Formula & System & Theory & Remark & Segregation energy relative to a substitutional site in bulk NiAl (negative = favorable segregation) [eV] \\
\hline
Ni substituting for Al at the Σ5 (210)[001] symmetric tilt grain boundary in NiAl with the CsCl structure & substituting on the most open Al site, one antisite atom per 0.73 nm² & r²SCAN & not checked against measurements & -0.16 \\